First-principles data

a collision-limit estimate on ωB97M-V//PBE0-D3(BJ) run on gas-phase reaction AlCpCl2 → AlCl2 + Cp (remark: not checked against measurements) finished: common logarithm of an upper bound on the high-pressure-limit rate constant in s⁻¹ at 200 °C = -18.7, common logarithm of an upper bound on the high-pressure-limit rate constant in s⁻¹ at 300 °C = -12.1, common logarithm of an upper bound on the high-pressure-limit rate constant in s⁻¹ at 400 °C = -7.4
LAK on r2SCAN geometries run on ZnO (space group P63mc) with 1.39% Ga occupancy of the Zn sites (5.9×10²⁰ Ga atoms per cm³), periodic array of neutral dopants, at the undoped r2SCAN lattice, no spin-orbit coupling (remark: not checked against measurements) finished: n/N_D = 1
RPBE//rev-vdW-DF2 run on the reaction MoF6* + H* → MoF5* + HF* on Si-terminated tetragonal MoSi2(112) (remark: this method puts whole depositions too far uphill) finished: energy change of the surface reaction, each species adsorbed on its own = 1.04 eV
DFT-r2SCAN run on In-Zn-O in the amorphous phase (In:Zn at. ratio 1:1), O atom (bonded to 4 In; 2.77 Å from the defect) at interstitial H (charge -1; as H on metal; nearest metals In at 1.7 Å, In at 1.9 Å, In at 2.7 Å, In at 2.8 Å and In at 3.4 Å) (remark: not checked against measurements; a learned potential made the glass; usually not the lowest form at this charge; without the cell's charged background, about 0.2 eV higher per unit of positive charge; with the core hole its sign may differ) finished: O 1s binding energy shift in the initial-state approximation, relative to the O mean in the pristine film = 0.13 eV, O 1s binding energy shift without final-state effects, relative to the same atom in the absence of the defect = 0.20 eV
DFT (LDA) run on tetragonal (P42/nmc) ZrO2 doped with Sc on 6.25% of the cation sites, with compensating vacancies on 1.56% and uncompensated vacancies on 1.56% of the O sites, stress-free, one quasi-random Zr30Sc2O62 cell (remark: the same calculation in r2SCAN+rVV10 missed its lab check) finished: E − E_Pca2_1 = -11.9 meV per formula unit
r2SCAN+rVV10 run on HfF4(100) with one added HfF4 unit, reaction Hf(NH3)2* + 4 F* → HfF4(NH3)2(g) at the added Hf atom (originally bonded to 6 F), 1.52 nm² cell (remark: not checked against measurements) finished: desorption energy of the etching product = 3.44 eV
r2SCAN+rVV10 run on Mo(110) slab, initially bare, with Br surface coverage of 3.6 atoms per square nanometre, reaction Br(g) → Br(surface), 0.84 nm² cell (remark: this method missed its lab check) finished: average ΔE of reaction over the coverage range from zero to the present coverage = -4.26 eV
a collision-limit estimate on PBE0-D3(BJ) run on the gas-phase reaction WO2Et2 → WO2Et + Et (remark: not checked against measurements) finished: common logarithm of an upper bound on the high-pressure-limit rate constant in s⁻¹ at 200 °C = -13.9, common logarithm of an upper bound on the high-pressure-limit rate constant in s⁻¹ at 300 °C = -8.1, common logarithm of an upper bound on the high-pressure-limit rate constant in s⁻¹ at 400 °C = -4.0
LAK on r2SCAN geometries run on amorphous 1:1:2 indium-gallium-zinc oxide, O atom (bonded to 2 In and 2 Zn; 2.96 Å from the defect) at an O vacancy holding two H (charge +2; as one H on metal and a hydroxyl; the missing O was bonded to 1 In, 1 Ga and 2 Zn; nearest metals In at 2.0 Å, Zn at 2.2 Å, Zn at 2.4 Å, Ga at 2.6 Å and Zn at 3.5 Å) (remark: such values missed their lab check; a learned potential made the glass; includes a lasting rearrangement of the glass) finished: C_Q (e²qQ/h) of ¹⁷O = -2.73 MHz
transition-state theory on rev-vdW-DF2//r2SCAN+rVV10 run on W(110) (clean surface), Mo(C6H6)2 adsorbed on a full inhibitor layer of acetic acid (bound by AcOH → C2H3O2* + ½ H2; 7.4 per nm²), less one molecule per cell,, 1.48 nm² cell, gas at 10 Pa (remark: not checked against measurements; a structure isn't fully relaxed; with estimated vibrations) finished: log10 of the equilibrium fractional coverage by the intact molecule at 250 °C, ignoring reactions = -10.4
HSE06 ΔSCF on r2SCAN+rVV10 geometries run on pristine am-InGaZnO4 surface, surface In atom (bonded to 3 O, and to F of the adsorbate; 0.7 Å below the adsorbate-free surface's top heavy atom) beside reacted NF3 (split into NO (with O from the slab, on O), F (on In and Zn) and 2 × F (on Ga)), coverage 0.86 per nm² (remark: its lab check passed, but had no case like this; one small patch, and a learned potential made the glass; its calibration, in a metal, may not carry over; other products may be lower) finished: BE(In 3d5/2) relative to E_vac of the surface prior to adsorption (single-line experimental calibration) = 451.40 eV
HISS run on substitutional N on the O site in amorphous In-Zn-O (In:Zn = 2:1), at an O site originally bonded to Zn at 1.90 Å, In at 2.05 Å, In at 2.08 Å (remark: a learned potential made the glass; not checked against measurements, and a related check on crystals missed; a single hole may be bound too weakly; one site in one model) finished: donor ionization energy (+/0) = 0.79 eV, (+/0) level relative to the valence band maximum = 2.04 eV
harmonic transition-state theory on rev-vdW-DF2 run on the reaction NbF5* + SiCl3* → NbF4* + SiCl3F* on Si-terminated NbSi2(10-12) (remark: this method missed its lab check on barriers; further bonds break past the saddle) finished: log10 of the forward reaction rate per site in s⁻¹ at unit coverages and 200 °C = 6.7, log10 of the forward reaction rate per site in s⁻¹ at unit coverages and 300 °C = 7.8, log10 of the forward reaction rate per site in s⁻¹ at unit coverages and 400 °C = 8.6, log₁₀(k_−1/s⁻¹), reverse step, per site with θ = 1 for each reacting adsorbate, T = 300 °C = 5.5
r2SCAN + one-dimensional multiphonon theory with HSE06 coupling run on wurtzite GaN (No. 186), point defect Ge(N), net spin 2 μB at charge +1 and 1 μB at charge 0 (remark: from an extrapolated curve; such values missed their lab check badly, and real capture can be far faster) finished: direct NMP hole capture cross section, 300 K, charge state 0 = 1.6e-15 cm²
DFT-PBEsol run on Q³ α-cristobalite SiO2(101) surface (4.9 SiOH nm⁻²), band of the Si-O stretch of OH bonded to Si (mixed with the bend of OH bonded to Si; motion of the slab's own bonds; 4 modes per cell) at the reacting site before the step O-H* + Ru(EtCp)(dmpd) → O-Ru(EtCp)* + Hdmpd (dmpd = 2,4-dimethylpentadienyl), 1.6 nm² cell (remark: not checked against measurements; rough, from few k-points) finished: I_IR per cell (in-plane, x + y) = 610 km/mol
HSE06 (partly with r2SCAN force constants) + T-matrix and Boltzmann transport run on 4H-SiC, point defect Al(C), 4H polytype, hexagonal (h) C site, charge -1, no free-carrier scattering, 1e20 defects/cm³ (remark: the same calculation in r2SCAN missed its lab check on dopants that give free carriers; the defect's scattering is probably a little low; from a small supercell, whose images affect the defect strongly) finished: mean inverse phonon lifetime at 2 THz from defect-induced force-constant changes alone = 0.29 ns⁻¹, mean inverse phonon lifetime at 3 THz from defect-induced force-constant changes alone = 1.6 ns⁻¹, mean inverse phonon lifetime at 4 THz from defect-induced force-constant changes alone = 5.7 ns⁻¹, mean inverse phonon lifetime at 6 THz from defect-induced force-constant changes alone = 86 ns⁻¹, mean inverse phonon lifetime at 8 THz from defect-induced force-constant changes alone = 200 ns⁻¹, mean inverse phonon lifetime at 12 THz from defect-induced force-constant changes alone = 130 ns⁻¹
ωB97M-V//ωB97X-D3(BJ) run on the gas-phase dissociation PdCl2(PMe3)⁺ → PdCl(PMe3) + Cl⁺ (remark: not checked against measurements) finished: energy change on dissociation at 0 K = 7.51 eV
ωB97M-V//ωB97X-D3(BJ) run on the gas-phase dissociation PCl2(NHMe)⁺ → PCl(NHMe)⁺ + Cl (remark: not checked against measurements) finished: energy change on dissociation at 0 K = 1.50 eV
DFT-PBEsol run on RuAl (No. 221), [001]-oriented step edge on the (110) face, unreconstructed, one layer high, from the vicinal (210) surface with terraces 6.3 Å wide, lowest-energy edge termination in PBEsol at midway chemical potentials, whose least coordinated atom is Al with 8 neighbours, with 0.5 more Al atoms per period than the crystal and its terraces would have finished: reduction in step energy per period due to relaxation = 156 meV, number of missing neighbors within 3.09 Å per step period, in excess of those of the terraces = 2, translational period parallel to the ledge = 2.98 Å, height difference between adjacent terraces = 2.11 Å
r2SCAN with HSE06 band edges run on m-ZrO2, point defect N(i) (remark: a lower state may be missing; the guest may have taken a host atom's site; a further charge may be stable) finished: lowest charge state that is stable = -3 e
RPBE//r2SCAN+rVV10 run on Ru(0001) (clean surface), pinacolborane adsorbed, 1.01 nm² cell (remark: not checked against measurements) finished: molecular adsorption energy (negative if bound) = 0.57 eV
RPBE//rev-vdW-DF2 run on reaction Ir(EtCp)(cod)* → Ir(cyclo[C(CHCH3)CHCHCHCH])(cod)* + H* on Ir(211), cod: 1,5-cyclooctadiene finished: E_a from the adsorbed reactant = 0.81 eV, energy of the activated complex relative to the reactant in the gas phase = 0.20 eV
DD-PBE0 on HSE06 geometries run on c-Si, Sb(Si)-V(Si), charge -2, spin 1/2, about D3d symmetry, nucleus: Si with 4 Si at 2.34 to 2.37 Å, 2.34 Å from the atom with the most spin, mean of 12 alike (remark: probably depends on the cell's size; sensitive to the k-mesh; the isotropic part lacks core polarization) finished: Fermi-contact hyperfine coupling a for silicon-29 = 3.84 MHz, anisotropic HF interaction constant b for ²⁹Si (defined by A∥ = a + 2b) = 0.27 MHz
harmonic transition-state theory on r2SCAN+rVV10//rev-vdW-DF2 run on CH3CHCHC(a) → CH2CHCHC(a) + H(a) on CoSi(100)-Co/Si (remark: the same calculation in rev-vdW-DF2 missed its lab check on barriers; the slab's lower magnetic state isn't used) finished: log10 of the forward rate constant in s⁻¹ at 200 °C = 3.2, log10 of the forward rate constant in s⁻¹ at 300 °C = 4.8, log10 of the forward rate constant in s⁻¹ at 400 °C = 6.0, log₁₀(k_−1/s⁻¹), reverse step, per site with θ = 1 for each reacting adsorbate, T = 300 °C = 6.9